Calculated properties

gas-phase reaction Mo(CO)5(NMe3) → Mo(CO)4(NMe3) + CO by PBE0-D3(BJ) (remark: this method missed its lab check) → bond dissociation enthalpy at 298 K 154.8 kJ/mol, reaction entropy at 298 K and 1 bar 151 J/(mol K)
the gas-phase reaction Cu(hfac)2(OH2) → Cu(hfac)2 + H2O, hfac: hexafluoroacetylacetonato by ωB97M-V//PBE0-D3(BJ) (remark: this method missed its lab check) → bond dissociation enthalpy at 298 K 37.2 kJ/mol, Gibbs energy of reaction at 298 K and 1 bar 4 kJ/mol, Gibbs energy of reaction at 500 K and 1 bar -20 kJ/mol, Gibbs energy of reaction at 700 K and 1 bar -44 kJ/mol
gas-phase reaction Cu(hfac)(vtms) → Cu(vtms) + hfac, hfac: hexafluoroacetylacetonato, vtms: vinyltrimethylsilane by ωB97M(2)//PBE0-D3(BJ) (remark: not checked against measurements) → bond dissociation enthalpy at 298 K 519.8 kJ/mol
the gas-phase reaction SiCl4(thf) → SiCl4 + THF, thf: tetrahydrofuran by ωB97M-V//PBE0-D3(BJ) (remark: not checked against measurements; a ligand is only loosely held) → bond dissociation enthalpy at 298 K 15.7 kJ/mol, Gibbs energy of reaction at 298 K and 1 bar -25 kJ/mol, Gibbs energy of reaction at 500 K and 1 bar -56 kJ/mol, Gibbs energy of reaction at 700 K and 1 bar -87 kJ/mol
gas-phase reaction SbH2Me → SbH2 + Me by PBE0-D3(BJ) → bond dissociation enthalpy at 298 K 235.1 kJ/mol, reaction entropy at 298 K and 1 bar 145 J/(mol K)
gas-phase reaction Nb(NtBu)Me3 → Nb(NtBu)Me2 + Me by PBE0-D3(BJ) (remark: not checked against measurements) → bond dissociation enthalpy at 298 K 299.2 kJ/mol, reaction entropy at 298 K and 1 bar 162 J/(mol K)
gas-phase reaction AlF2Cl → AlFCl + F by CCSD(T)//PBE0-D3(BJ) (remark: not checked against measurements) → bond dissociation enthalpy at 298 K 646.5 kJ/mol
gas-phase reaction ZrCl3 → ZrCl2 + Cl by PBE0-D3(BJ) (remark: not checked against measurements; a ground state's spin is unsure) → bond dissociation enthalpy at 298 K 507.2 kJ/mol, reaction entropy at 298 K and 1 bar 133 J/(mol K)
the gas-phase reaction FeCpI(CO)2 → FeI(CO)2 + Cp by PBE0-D3(BJ) (remark: not checked against measurements; a ground state's spin is unsure) → bond dissociation enthalpy at 298 K 271.5 kJ/mol, reaction entropy at 298 K and 1 bar 240 J/(mol K)
the gas-phase reaction TiF4(C2H4) → TiF4 + C2H4 by ωB97M(2)//PBE0-D3(BJ) (remark: not checked against measurements; a ligand is only loosely held) → bond dissociation enthalpy at 298 K 13.3 kJ/mol
gas-phase reaction TaCl4(hmds) → TaCl4 + hmds, hmds: bis(trimethylsilyl)amido by CCSD(T)//PBE0-D3(BJ) (remark: not checked against measurements) → bond dissociation enthalpy at 298 K 385.7 kJ/mol
gas-phase reaction SiCl(OH)3 → SiCl(OH)2 + OH by CCSD(T)//PBE0-D3(BJ) (remark: not checked against measurements) → bond dissociation enthalpy at 298 K 565.6 kJ/mol
gas-phase reaction Ta(NEt)I3 → Ta(NEt)I2 + I by ωB97M-V//PBE0-D3(BJ) in PySCF → bond dissociation enthalpy at 298 K 309.0 kJ/mol
gas-phase reaction Mo(iPrCp)2H2 → Mo(iPrCp)2H + H by ωB97M(2)//PBE0-D3(BJ) (remark: not checked against measurements) → bond dissociation enthalpy at 298 K 291.9 kJ/mol
gas-phase reaction CuCl(N2) → CuCl + N2 by ωB97M-V//PBE0-D3(BJ) (remark: this method missed its lab check; unsure, as CCSD(T) disagrees) → bond dissociation enthalpy at 298 K 89.5 kJ/mol, Gibbs energy of reaction at 298 K and 1 bar 49 kJ/mol, Gibbs energy of reaction at 500 K and 1 bar 21 kJ/mol, Gibbs energy of reaction at 700 K and 1 bar -7 kJ/mol
gas-phase reaction SbCl2(NEtMe) → SbCl2 + NEtMe by CCSD(T)//PBE0-D3(BJ) (remark: not checked against measurements) → bond dissociation enthalpy at 298 K 240.5 kJ/mol